Calculated properties

DFT (PBEsol) gives a neutral As vacancy defect (Vac_As) (8-fold site) in neptunium diarsenide [P4/nmm, No. 129] (24-site supercell, μ_As at the As-rich limit) a ΔE_f of 1.7 eV. HSE06 hybrid DFT predicts that a (11-20) slab of Cu2FeAlO4 [P-3m1, No. 164] (4.2 Å thick) has a magnetic moment per atom of 0.6 μB per atom. r2SCAN meta-GGA gives a (100) slab of Ga2SbS4 [I4/m, No. 87] (7.2 Å thick) a mean NN distance of 2.305 Å, a film thickness measured between the outermost atomic centers of 6.194 Å and a shortest interatomic distance of 2.229 Å. HSE03 predicts that La3IrIn3Sn2 [P-62m, No. 189] has a density of states within about 0.4 eV of the Fermi energy of 0.294 states/eV per atom, an isotropic shear modulus μ (Hill approximation) of 47.43 GPa, a VRH-averaged elastic modulus E of 116.1 GPa, an elastic stiffness coefficient c11 of 118.5 GPa, an elastic stiffness coefficient c12 of 38.59 GPa and an elastic stiffness coefficient c13 of 46.55 GPa. rVV10 gives a freestanding sheet of diindium pentatelluride(II) (1-layer) a mean NN distance of 2.864 Å, a thickness excluding van der Waals radii of 4.207 Å, a cell parameter a of 4.397 Å and a lattice constant b of 16.68 Å. r²SCAN+D3(BJ) predicts that Rh2AgSn4 [R-3m, No. 166] has a volume of 21 A^3/atom. BEEF-vdW predicts that a neutral V-on-Fe antisite (site 1 of 3) in V2Fe3Pt3 [Pmmm] (32-atom cell, from the pure elements) (remark: doubtful: it includes the strain energy of another functional's geometry) has a ΔE_f of 0.5 eV. r²SCAN+rVV10 gives the (10-10) surface of Fe2Co [P-3m1] (10.3 Å film) a work function of 4.4 eV.